Computed values

TaYbF7 (#11) / r2SCAN / energy above the convex hull: 0.0 meV/atom / atomisation energy per atom: 5.53 eV per atom / ρ: 7.45 g/cm³ / formation energy with SOC: -3.732 eV per atom
ZnAuZr (#189) / r2SCAN / density of states at the Fermi level with spin-orbit coupling: 0.32 per eV per atom
CuSr2O2F2 (#139) / r2SCAN / density-of-states mass of conduction electrons: 2.3 m0 / effective conduction band density of states (300 K): 9e+19 cm^-3 / gap to the next-higher conduction band in the same spin channel: 4.85 eV / hole effective mass mh*: 0.49 m0 / hole DOS mass mdh: 2.6 m0 / 300 K effective density of valence-band states NV: 1.1e+20 cm^-3
C4H15N9O12 (P-1) / r2SCAN+rVV10 / energy above the convex hull: 583 meV/atom / atomisation energy per atom: 3.88 eV per atom / ρ: 1.87 g/cm³
Ti3Fe8Al (P3m1) / r2SCAN / saturation magnetization: 1.05 T / spin polarization P at the Fermi energy: -2 %
Ag2ZnSiS4 (Pc) / r2SCAN shifted to the HSE06 gap / direct absorption edge (α = 1 μm⁻¹): 3.15 eV / calculated absorption threshold measured from the band-gap energy: 0.20 eV / direct absorption edge (α = 10 μm⁻¹): 4.21 eV / α at 589 nm (direct transitions only): 0.00 per μm / photovoltaic efficiency limit of a 0.5 μm film from direct optical transitions: 3.0 %
Ag2Y2Te3S (#8) / r2SCAN+rVV10 / Ag 4d electron count per atom (filled states): 9.9 / centroid of the occupied Ag 4d PDOS (E_VBM = 0): -4.32 eV / Y 4d electron count per atom (filled states): 1.9 / Te 5s electron count per atom (filled states): 1.7 / centroid of the occupied Te 5s PDOS (E_VBM = 0): -11.29 eV / Te 5p electron count per atom (filled states): 4.7
LiMgAlH6 (P321) / r2SCAN / bulk elastic modulus: 48 GPa